Calculations on C$_{10}$H$_{11}$Cl$_{2}$NO$_{2}$ (Pc, monoclinic) with r2SCAN+rVV10 yield a field gradient Vzz (N) of -2.71 ×10²¹ V/m², a field gradient's asymmetry (N) of 0.10, a quadrupole coupling size (N) of 1.34 MHz and a highest NQR line (N) of 1.04 MHz.
Calculations on C$_{4}$H$_{10}$Cl$_{4}$NbS$_{2}$ (P2$_{1}$, monoclinic) with r2SCAN+rVV10 yield a field gradient Vzz (Nb) of 8.75 ×10²¹ V/m², a field gradient's asymmetry (Nb) of 0.09, a quadrupole coupling size (Nb) of 67.7 MHz and a highest NQR line (Nb) of 11.3 MHz.
With r2SCAN+rVV10, we obtain for the rubidium cadmium ruthenium bromide RbCdRuBr$_{6}$ (C2, monoclinic) a field gradient Vzz (Cd) of 3.02 ×10²¹ V/m², a field gradient's asymmetry (Cd) of 0.83, a field gradient Vzz (Ru) of 16.5 ×10²¹ V/m², a field gradient's asymmetry (Ru) of 0.22, a quadrupole coupling size (Ru) of 183 MHz and a highest NQR line (Ru) of 54.5 MHz.
With r²SCAN, we obtain for cubic CaHfF$_{6}$ a field gradient Vzz (Ca) of 0.00 ×10²¹ V/m², a field gradient Vzz (Hf) of 0.00 ×10²¹ V/m², a field gradient Vzz (F) of 4.52 ×10²¹ V/m² and a field gradient's asymmetry (F) of 0.00.
With r²SCAN, we obtain for the Sc-Fe-Al compound ScFe$_{4}$Al$_{8}$ (I4/mmm, tetragonal) a field gradient Vzz (Sc) of 1.10 ×10²¹ V/m², a field gradient's asymmetry (Sc) of 0.00, a quadrupole coupling size (Sc) of 5.85 MHz, a highest NQR line (Sc) of 1.25 MHz, a field gradient Vzz (Fe) of -2.49 ×10²¹ V/m² and a field gradient's asymmetry (Fe) of 0.10.
With r2SCAN+rVV10, we obtain for the barium lanthanum phosphide BaLa$_{5}$P$_{6}$ (C2/m, monoclinic) a field gradient Vzz (Ba) of 1.07 ×10²¹ V/m², a field gradient's asymmetry (Ba) of 0.67, a quadrupole coupling size (Ba) of 6.11 MHz and a highest NQR line (Ba) of 3.28 MHz.
With r²SCAN, we obtain for Na$_{4}$BeAlSi$_{4}$O$_{12}$Cl (I-4, tetragonal) a field gradient Vzz (Na) of -0.60 ×10²¹ V/m², a field gradient's asymmetry (Na) of 0.31, a quadrupole coupling size (Na) of 1.52 MHz, a highest NQR line (Na) of 0.770 MHz, a field gradient Vzz (Be) of -0.033 ×10²¹ V/m² and a field gradient's asymmetry (Be) of 0.00.
With r2SCAN+rVV10, we obtain for ordered Rb0.5K2.5Bi (P3m1, trigonal) a field gradient Vzz (Rb) of -2.09 ×10²¹ V/m², a field gradient's asymmetry (Rb) of 0.00, a quadrupole coupling size (Rb) of 6.74 MHz and a highest NQR line (Rb) of 3.37 MHz.
With r²SCAN, we obtain for the La-Y-Mg compound La$_{2}$Y$_{3}$Mg$_{2}$ (Cmmm, orthorhombic) a field gradient Vzz (La) of -8.83 ×10²¹ V/m², a field gradient's asymmetry (La) of 1, a quadrupole coupling size (La) of 44.0 MHz, a highest NQR line (La) of 8.41 MHz, a field gradient Vzz (Mg) of 0.24 ×10²¹ V/m² and a field gradient's asymmetry (Mg) of 0.28.
With r2SCAN+rVV10, we obtain for the Ca-Bi compound CaBi$_{2}$ (Cmcm, orthorhombic) a field gradient Vzz (Ca) of 0.39 ×10²¹ V/m², a field gradient's asymmetry (Ca) of 0.27, a quadrupole coupling size (Ca) of 0.384 MHz and a highest NQR line (Ca) of 0.082 MHz.
Calculations on the Sc-Au-Ga compound ScAuGa (P-62m, hexagonal) with r²SCAN yield a field gradient Vzz (Sc) of -1.54 ×10²¹ V/m², a field gradient's asymmetry (Sc) of 0.32, a quadrupole coupling size (Sc) of 8.18 MHz, a highest NQR line (Sc) of 1.73 MHz, a field gradient Vzz (Ga) of -4.22 ×10²¹ V/m² and a field gradient's asymmetry (Ga) of 0.97.
With r²SCAN, we obtain for TiSbS2 (C2/c) a field gradient Vzz (Ti) of -3.05 ×10²¹ V/m², a field gradient's asymmetry (Ti) of 0.30, a quadrupole coupling size (Ti) of 18.2 MHz, a highest NQR line (Ti) of 3.87 MHz, a field gradient Vzz (Sb) of 28.8 ×10²¹ V/m² and a field gradient's asymmetry (Sb) of 0.10.
Calculations on the strontium nickel vanadium oxide SrNi$_{2}$V$_{2}$O$_{8}$ (I4$_{1}$cd, tetragonal) with r2SCAN+U yield a field gradient Vzz (Sr) of -1.80 ×10²¹ V/m², a field gradient's asymmetry (Sr) of 1, a quadrupole coupling size (Sr) of 13.3 MHz, a highest NQR line (Sr) of 2.02 MHz, a field gradient Vzz (Ni) of -2.07 ×10²¹ V/m² and a field gradient's asymmetry (Ni) of 0.23.
With r²SCAN, we obtain for NiCu4Zn5 (P4/mmm) a field gradient Vzz (Ni) of 0.93 ×10²¹ V/m², a field gradient's asymmetry (Ni) of 0.00, a quadrupole coupling size (Ni) of 3.66 MHz and a highest NQR line (Ni) of 1.83 MHz.
With r2SCAN+rVV10, we obtain for the potassium sodium indium chloride K$_{2}$NaInCl$_{4}$ (P2/m, monoclinic) a field gradient Vzz (Na) of 0.18 ×10²¹ V/m², a field gradient's asymmetry (Na) of 0.45, a quadrupole coupling size (Na) of 0.452 MHz, a highest NQR line (Na) of 0.234 MHz, a field gradient Vzz (In) of -1.40 ×10²¹ V/m² and a field gradient's asymmetry (In) of 0.38.
With r2SCAN+rVV10, we obtain for CuAuTe2 (I-42d) a field gradient Vzz (Cu) of 0.13 ×10²¹ V/m², a field gradient's asymmetry (Cu) of 0.00, a quadrupole coupling size (Cu) of 0.704 MHz, a highest NQR line (Cu) of 0.352 MHz, a field gradient Vzz (Te) of -14.6 ×10²¹ V/m² and a field gradient's asymmetry (Te) of 0.86.